Crystal & Space group & Method & Result \\
\hline
SrV₂O₅ & Pmmn & r2SCAN+U & Sr root mean square displacement (1D RMSD) at 0 K 0.041 Å; V root mean square displacement (1D RMSD) at 0 K 0.038 Å; O root mean square displacement (1D RMSD) at 0 K 0.058 Å \\
CrON & C2/m & DFT-r2SCAN & Cr root mean square displacement (1D RMSD) at 0 K 0.034 Å; O root mean square displacement (1D RMSD) at 0 K 0.050 Å; N root mean square displacement (1D RMSD) at 0 K 0.047 Å \\
CaScAlSiO₆ & P2₁/c & DFT-r2SCAN & Ca root mean square displacement (1D RMSD) at 0 K 0.049 Å; Sc root mean square displacement (1D RMSD) at 0 K 0.040 Å; Al root mean square displacement (1D RMSD) at 0 K 0.043 Å; Si root mean square displacement (1D RMSD) at 0 K 0.040 Å; O root mean square displacement (1D RMSD) at 0 K 0.055 Å \\
SrCaF4 & P4/mmm & DFT-r2SCAN & Sr root mean square displacement (1D RMSD) at 0 K 0.039 Å; Ca root mean square displacement (1D RMSD) at 0 K 0.048 Å; F root mean square displacement (1D RMSD) at 0 K 0.062 Å \\
BaAlF₅ & P2₁2₁2₁ & DFT-r2SCAN & Ba root mean square displacement (1D RMSD) at 0 K 0.038 Å; Al root mean square displacement (1D RMSD) at 0 K 0.045 Å; F root mean square displacement (1D RMSD) at 0 K 0.063 Å \\
CaLa₂Te₄ & I4̄2d & r2SCAN+rVV10 & Ca root mean square displacement (1D RMSD) at 0 K 0.061 Å; La root mean square displacement (1D RMSD) at 0 K 0.038 Å; Te root mean square displacement (1D RMSD) at 0 K 0.040 Å \\
Th3P4-type Nd₃Te₄ & - & r2SCAN+rVV10 & Nd root mean square displacement (1D RMSD) at 0 K 0.042 Å; Te root mean square displacement (1D RMSD) at 0 K 0.039 Å \\
Gd₂GeO₅ & Pnma & DFT-r2SCAN & Gd root mean square displacement (1D RMSD) at 0 K 0.031 Å; Ge root mean square displacement (1D RMSD) at 0 K 0.034 Å; O root mean square displacement (1D RMSD) at 0 K 0.055 Å \\
Gd₅In₃O & I4/mcm & DFT-r2SCAN & Gd root mean square displacement (1D RMSD) at 0 K 0.038 Å; In root mean square displacement (1D RMSD) at 0 K 0.041 Å; O root mean square displacement (1D RMSD) at 0 K 0.058 Å \\
orthorhombic LaScO₃ & - & DFT-r2SCAN & La root mean square displacement (1D RMSD) at 0 K 0.034 Å; Sc root mean square displacement (1D RMSD) at 0 K 0.039 Å; O root mean square displacement (1D RMSD) at 0 K 0.059 Å \\
Ni3Sn-type LaAl₃ & P6₃/mmc & DFT-r2SCAN & La root mean square displacement (1D RMSD) at 0 K 0.035 Å; Al root mean square displacement (1D RMSD) at 0 K 0.055 Å \\
WCo₇ & P6̄m2 & DFT-r2SCAN & W root mean square displacement (1D RMSD) at 0 K 0.028 Å; Co root mean square displacement (1D RMSD) at 0 K 0.039 Å \\
Fr3V2Br9 & P63/mmc & r2SCAN+U+rVV10 & Fr root mean square displacement (1D RMSD) at 0 K 0.044 Å; V root mean square displacement (1D RMSD) at 0 K 0.048 Å; Br root mean square displacement (1D RMSD) at 0 K 0.052 Å \\
Ba4YMn3O12 & R-3m & r2SCAN+U & Ba root mean square displacement (1D RMSD) at 0 K 0.039 Å; Y root mean square displacement (1D RMSD) at 0 K 0.034 Å; Mn root mean square displacement (1D RMSD) at 0 K 0.037 Å; O root mean square displacement (1D RMSD) at 0 K 0.061 Å \\
BiSe2 & C2/m & r2SCAN+rVV10 & Bi root mean square displacement (1D RMSD) at 0 K 0.039 Å; Se root mean square displacement (1D RMSD) at 0 K 0.046 Å \\
Zn2MnO4 & P4322 & r2SCAN+U & Zn root mean square displacement (1D RMSD) at 0 K 0.041 Å; Mn root mean square displacement (1D RMSD) at 0 K 0.034 Å; O root mean square displacement (1D RMSD) at 0 K 0.052 Å \\
Na₃Ca₃GaP₄ & P6₃mc & DFT-r2SCAN & Na root mean square displacement (1D RMSD) at 0 K 0.074 Å; Ca root mean square displacement (1D RMSD) at 0 K 0.055 Å; Ga root mean square displacement (1D RMSD) at 0 K 0.043 Å; P root mean square displacement (1D RMSD) at 0 K 0.054 Å \\
Y3C & Immm & r2SCAN+rVV10 & Y root mean square displacement (1D RMSD) at 0 K 0.041 Å; C root mean square displacement (1D RMSD) at 0 K 0.065 Å \\
CeFeGe₃ & I4mm & DFT-r2SCAN & Ce root mean square displacement (1D RMSD) at 0 K 0.036 Å; Fe root mean square displacement (1D RMSD) at 0 K 0.039 Å; Ge root mean square displacement (1D RMSD) at 0 K 0.043 Å \\
Li₂PtO₃ & C2/m & DFT-r2SCAN & Li root mean square displacement (1D RMSD) at 0 K 0.093 Å; Pt root mean square displacement (1D RMSD) at 0 K 0.025 Å; O root mean square displacement (1D RMSD) at 0 K 0.053 Å \\
ScRu₃C & Pm3̄m & DFT-r2SCAN & Sc root mean square displacement (1D RMSD) at 0 K 0.043 Å; Ru root mean square displacement (1D RMSD) at 0 K 0.032 Å; C root mean square displacement (1D RMSD) at 0 K 0.051 Å \\
Ba₂ZnHfS₅ & Cmc2₁ & r2SCAN+rVV10 & Ba root mean square displacement (1D RMSD) at 0 K 0.040 Å; Zn root mean square displacement (1D RMSD) at 0 K 0.051 Å; Hf root mean square displacement (1D RMSD) at 0 K 0.035 Å; S root mean square displacement (1D RMSD) at 0 K 0.052 Å \\
Li7VN4 & P42/nmc & DFT-r2SCAN & Li root mean square displacement (1D RMSD) at 0 K 0.081 Å; V root mean square displacement (1D RMSD) at 0 K 0.035 Å; N root mean square displacement (1D RMSD) at 0 K 0.055 Å \\
LiMgPO₄ & Pnma & DFT-r2SCAN & Li root mean square displacement (1D RMSD) at 0 K 0.091 Å; Mg root mean square displacement (1D RMSD) at 0 K 0.050 Å; P root mean square displacement (1D RMSD) at 0 K 0.039 Å; O root mean square displacement (1D RMSD) at 0 K 0.055 Å \\
In₂Se₃ & I4₁md & r2SCAN+rVV10 & In root mean square displacement (1D RMSD) at 0 K 0.046 Å; Se root mean square displacement (1D RMSD) at 0 K 0.053 Å \\
SrMo₂O₄(AsO₄)₂ & P2₁/c & DFT-r2SCAN & Sr root mean square displacement (1D RMSD) at 0 K 0.050 Å; Mo root mean square displacement (1D RMSD) at 0 K 0.035 Å; As root mean square displacement (1D RMSD) at 0 K 0.035 Å; O root mean square displacement (1D RMSD) at 0 K 0.061 Å \\
Sc₂AlMoO₆ & R3 & r2SCAN+U & Sc root mean square displacement (1D RMSD) at 0 K 0.040 Å; Al root mean square displacement (1D RMSD) at 0 K 0.043 Å; Mo root mean square displacement (1D RMSD) at 0 K 0.031 Å; O root mean square displacement (1D RMSD) at 0 K 0.052 Å \\
KFe₂S₃ & Cmcm & DFT-r2SCAN & K root mean square displacement (1D RMSD) at 0 K 0.078 Å; Fe root mean square displacement (1D RMSD) at 0 K 0.048 Å; S root mean square displacement (1D RMSD) at 0 K 0.060 Å \\
BaPd(PO₄)₂ & R3̄ & DFT-r2SCAN & Ba root mean square displacement (1D RMSD) at 0 K 0.040 Å; Pd root mean square displacement (1D RMSD) at 0 K 0.030 Å; P root mean square displacement (1D RMSD) at 0 K 0.039 Å; O root mean square displacement (1D RMSD) at 0 K 0.058 Å \\
FeOSe & P21/c & DFT-r2SCAN & Fe root mean square displacement (1D RMSD) at 0 K 0.048 Å; O root mean square displacement (1D RMSD) at 0 K 0.061 Å; Se root mean square displacement (1D RMSD) at 0 K 0.041 Å \\
BaY₂Te₄ & Cmcm & r2SCAN+rVV10 & Ba root mean square displacement (1D RMSD) at 0 K 0.044 Å; Y root mean square displacement (1D RMSD) at 0 K 0.043 Å; Te root mean square displacement (1D RMSD) at 0 K 0.042 Å \\
SrIn₂S₄ & Cccm & r2SCAN+rVV10 & Sr root mean square displacement (1D RMSD) at 0 K 0.047 Å; In root mean square displacement (1D RMSD) at 0 K 0.042 Å; S root mean square displacement (1D RMSD) at 0 K 0.054 Å \\